Simulation summary

When the (010) facet of Al3GaAs3Sb in Cm, #8 (4.1 Å film) is calculated with PBE0@PBE, the computed electronic band gap is 2.99 eV.
We ran DFT-LDA on the (11-20) facet of AgCoO2 (silver cobaltite) in R-3m, #166 (4.3 Å film) and found that its computed electronic band gap is 0.00 eV.
In experiments on bulk Co2Si (Pnma), the band gap is 0 eV (metallic, no gap). When the (100) surface of Co2Si in Pnma (7.2 Å film) is calculated with GGA-PBEsol, the computed electronic band gap is 0.00 eV.
When a (001)-oriented slab of NiAl (nickel monoaluminide) (about 10 Å thick (on the ordered crystal's own axes), with Ge for the outermost Al) is calculated with GGA-PBE, the computed electronic band gap is 0.00 eV.
When a sheet of CuS is calculated with GGA-PBEsol, the computed electronic band gap is 0.00 eV.
In the lab, InSb (F-43m) shows a band gap of 0.18 eV (sphalerite, at Γ). We ran HSE on zinc-blende InSb in F-43m and found that its computed electronic band gap is 0.22 eV.
When Sr2InPO6 in Fm-3m is calculated with HSE06@PBE, the computed electronic band gap is 3.29 eV.
As measured, bulk GaP0.5As0.5 (alloy, F-43m) has a band gap of 2.05 eV. When the (11-20) surface of Ga2PAs in P3m1 (5.9 Å film) is calculated with GLLB-SC, the computed electronic band gap is 1.80 eV.
We ran DFT-LDA on a 2D slab of MoW2TeS2Se3 and found that its computed electronic band gap is 1.62 eV.
We ran GGA-PBE on the (010) facet of AlBNP in Cm, #8 (6.1 Å film) and found that its computed electronic band gap is 1.23 eV.
In experiments on bulk BN (zincblende, F-43m), the band gap is 6.4 eV (300 K, indirect). We ran GGA-PBE on the (110) facet of c-boron nitride (7.6 Å film) and found that its computed electronic band gap is 2.45 eV.
When the (0001) surface of ilmenite NiTiO3 in R-3 (18.1 Å film) is calculated with r²SCAN (remark: not the ground state), the computed electronic band gap is 0.47 eV.